[PBE] NaLiC2 [Imm2], +1% biaxial strain in the (010) plane (remark: doubtful): reciprocal of the direction-averaged inverse hole effective mass = 2.066 mₑ
[PBE] hafnium titanium nitride HfTiN [Cmmm], -3% biaxial strain in the (100) plane: calculated band-gap energy = 0.00 eV
[PBE] strontium lead oxide SrPbO2 [R-3m], at 4 GPa: calculated E_g (direct) = 1.630 eV
[r2SCAN+rVV10] HSeY [P-6m2], +2.4% uniaxial strain along [11-20], other dimensions held: energy relative to the unstrained structure = 5.027 meV per atom, uniaxial normal stress (compression negative) = 4.064 GPa
[PBE] CoAg3 intermetallic [Pmm2]: density of states within about 0.2 eV of the Fermi energy = 1.028 states/eV per atom, average Fermi velocity = 2.515 10⁵ m/s, spin polarization ratio near the Fermi energy = -73.31 %, maximum atom-resolved spin moment = 1.800 Bohr magnetons
[r2SCAN] ordered Ba0.5Ca0.5HfO3 [I-42m]: reciprocal of the direction-averaged inverse hole effective mass = 1.271 mₑ
[PBEsol] Zr3Al3C5 [P63/mmc], -1% biaxial strain in the (0001) plane: average volume per atom = 11.8 Å3/atom
[r2SCAN] Al3RhN [Pm-3m]: formation energy from the elements = -0.59 eV per atom
[LDA] Co2InSb [P21], -0.75% uniaxial strain along [001] (remark: doubtful: the average over energy may be far from the value at the Fermi level itself, and can even change the other way): density of states within about 0.2 eV of the Fermi energy = 0.630 states/eV per atom
[r2SCAN+rVV10] Pb2FeTeO6 [Fm-3m]: maximum atom-resolved spin moment = 3.882 Bohr magnetons
[HSE06@PBE] calcium cadmium arsenide CaCd2As2 [P-3m1]: calculated E_g (direct) = 0.888 eV
[PBE] TiSiO4 (titanium orthosilicate) [R-3m], at 8 GPa: cell length a = 5.315 Å, lattice constant c = 28.37 Å, mass density = 2.009 g/cm3, nearest-neighbor distance averaged over all atoms = 1.666 Å
[LDA] HfSSe, sheet: m_e* = 0.34 mₑ
[PET-OMat-S (machine-learned potential)] cadmium gallium carbide Cd3GaC [Pm-3m]: B_0 = 54 GPa
[LDA] CHfNTi [R3m]: formation energy from the elements = -1.59 eV per atom
[PET-OMat-S (machine-learned potential)] ordered SnSe0.2Te0.8 [C2/m]: lowest zone-centre optic mode frequency (negative when imaginary) = -34.60 cm^-1
[PBE] BiCu2InO4 [P2/m]: lowest zone-centre optic mode frequency (negative when imaginary) = 33.83 cm^-1
[PBE] C6Si5Sn [Cm] (remark: without LO-TO splitting): highest optical phonon frequency at Γ = 843 cm^-1
[PBE] lanthanum ruthenium phosphide LaRu2P2 [I4/mmm], +2.4% biaxial strain in the (110) plane: average volume per atom = 18.5 Å3/atom
[PBE+U] rubidium magnesium iron fluoride Rb3MgFe2F9 [P6_3/mmc]: maximum atom-resolved spin moment = 3.780 Bohr magnetons
[mBJ] PbSrZr2O6 [Amm2]: m_e* = 0.82 mₑ
[PBEsol] In6GaTe6Se [R3m], +2% biaxial strain in the (0001) plane: cell length a = 4.375 Å, lattice constant c = 71.80 Å, mass density = 6.709 g/cm3, nearest-neighbor distance averaged over all atoms = 3.026 Å, shortest Se–neighbor distance in the first coordination shell = 2.883 Å, longest center-to-vertex distance in the Se coordination polyhedron = 2.906 Å
[LDA] GeO6Sc2Ti [R3] (remark: doubtful): m_e* = 2.41 mₑ
[LDA] LiCa2LaTi4O12 [I4/mmm], on the lattice of LiSr2LaTi4O12: calculated band-gap energy = 1.88 eV